- Pbam Ca2SnO4(101) on P21/m ZrSe3(001): r2SCAN+rVV10 with HSE06 band edges valence band offset (Ca2SnO4 relative to ZrSe3) -0.74 eV, conduction band offset (Ca2SnO4 relative to ZrSe3) 2.79 eV
- InAs(100)/InGaAs2(001) [zincblende (100)], lattice match 4: r2SCAN+rVV10 (remark: not checked against measurements) valence band offset (InAs relative to InGaAs2) -0.10 eV, conduction band offset (InAs relative to InGaAs2) -0.30 eV
- F-43m ZnSe(110) on P-4m2 AlInP2(100) [zincblende (110)], fit 3: r2SCAN+rVV10 with dielectric-dependent hybrid r2SCAN band edges (remark: this method missed its lab check) valence band offset (ZnSe relative to AlInP2) -0.59 eV, conduction band offset (ZnSe relative to AlInP2) -0.21 eV
- Ga2AsP(100) [zincblende (110)]/BeTe(110): r2SCAN+rVV10 (remark: not checked against measurements) valence band offset (Ga2AsP relative to BeTe) -0.03 eV, conduction band offset (Ga2AsP relative to BeTe) -0.67 eV
- F-43m LiAlGe(110) on R-3m LiRhO2(10-14): r2SCAN+rVV10 with HSE06 band edges valence band offset (LiAlGe relative to LiRhO2) 2.11 eV, conduction band offset (LiAlGe relative to LiRhO2) -0.94 eV
- TiO2(100) (P42/mnm)/cubic GeTe(100): r2SCAN+rVV10 with HSE06 band edges valence band offset (TiO2 relative to GeTe) -3.28 eV, conduction band offset (TiO2 relative to GeTe) -0.19 eV
- SrF2(111)/Rb2Te(111): r2SCAN+rVV10 with HSE06 band edges valence band offset (SrF2 relative to Rb2Te) -5.59 eV, conduction band offset (SrF2 relative to Rb2Te) 0.96 eV
- CuInTe2(110)/InAs(110): r2SCAN+rVV10 with HSE06 band edges valence band offset (CuInTe2 relative to InAs) 0.18 eV
- AlGaN2(100) [wurtzite (11-20)]/ZnGeN2(010): r2SCAN+rVV10 with HSE06 band edges valence band offset (AlGaN2 relative to ZnGeN2) -0.45 eV, conduction band offset (AlGaN2 relative to ZnGeN2) 0.67 eV
- SiSe2(110)/AgCuS(010): r2SCAN+rVV10 with HSE06 band edges valence band offset (SiSe2 relative to AgCuS) -1.01 eV, conduction band offset (SiSe2 relative to AgCuS) 0.51 eV
- ZnPdF6(11-20)/Y2GeO5(110): r2SCAN+rVV10 with HSE06 band edges valence band offset (ZnPdF6 relative to Y2GeO5) -1.61 eV, conduction band offset (ZnPdF6 relative to Y2GeO5) -3.57 eV
- AlInP2(112) [zincblende (110)]/AlInAs2(100) [zincblende (110)], lattice match 4: r2SCAN+rVV10 with HSE06 band edges (remark: not checked against measurements) valence band offset (AlInP2 relative to AlInAs2) -0.60 eV, conduction band offset (AlInP2 relative to AlInAs2) 0.19 eV
- Si3Ge(112) [diamond structure (110)]/YScO3(100): r2SCAN+rVV10 with HSE06 band edges valence band offset (Si3Ge relative to YScO3) 3.64 eV, conduction band offset (Si3Ge relative to YScO3) -1.83 eV
- GaP(110)/GaAs(110): DFT-HSE06 valence band offset (GaP relative to GaAs) -0.60 eV
- CdSnP2(110)/cubic CdS(110): r2SCAN+rVV10 with dielectric-dependent hybrid r2SCAN band edges (remark: not checked against measurements) valence band offset (CdSnP2 relative to CdS) 1.29 eV, conduction band offset (CdSnP2 relative to CdS) -0.02 eV
- ScF3(110)/InI(001): r2SCAN+rVV10 with HSE06 band edges valence band offset (ScF3 relative to InI) -6.26 eV, conduction band offset (ScF3 relative to InI) 1.11 eV
- CuAlSe2(110)/AlInP2(100) [zincblende (110)]: DFT-HSE06 (remark: not checked against measurements) valence band offset (CuAlSe2 relative to AlInP2) -0.08 eV, conduction band offset (CuAlSe2 relative to AlInP2) 0.04 eV
- P63/mmc MoTe2(0001) on Pnma TaVO5(010): r2SCAN+rVV10 with HSE06 band edges valence band offset (MoTe2 relative to TaVO5) 3.26 eV, conduction band offset (MoTe2 relative to TaVO5) 0.97 eV
- ScF3(100)/BaSrTi2O6(110) [perovskite (100)]: r2SCAN+rVV10 with HSE06 band edges valence band offset (ScF3 relative to BaSrTi2O6) -3.62 eV, conduction band offset (ScF3 relative to BaSrTi2O6) 1.87 eV
- Y6WO12(11-20)/PdSe2(001): r2SCAN+rVV10 with HSE06 band edges valence band offset (Y6WO12 relative to PdSe2) -0.54 eV
- cubic C(111)/GeSe(100): r2SCAN+rVV10 with HSE06 band edges valence band offset (C relative to GeSe) -0.37 eV, conduction band offset (C relative to GeSe) 3.60 eV
- AlInP2(100) [zincblende (110)]/SiGe(110): r2SCAN+rVV10 with HSE06 band edges (remark: not checked against measurements) valence band offset (AlInP2 relative to SiGe) -1.06 eV, conduction band offset (AlInP2 relative to SiGe) 0.11 eV
- K3P(10-10)/As2Te3(100): r2SCAN+rVV10 with HSE06 band edges valence band offset (K3P relative to As2Te3) 0.37 eV, conduction band offset (K3P relative to As2Te3) 0.58 eV
- rhombohedral Al2O3(0001)/SiC2N4(111): r2SCAN+rVV10 with HSE06 band edges valence band offset (Al2O3 relative to SiC2N4) -0.44 eV, conduction band offset (Al2O3 relative to SiC2N4) 2.19 eV